{"formula": "Ni2PClBr2", "case": "freestanding sheet, +3% in-plane uniaxial strain perpendicular to the shortest lattice vector", "xc": "MACE-MPA-0 (machine-learned potential)", "energy relative to the unstrained cell [meV/atom]": 1.964, "uniaxial stress, positive in tension [N/m]": 0.745}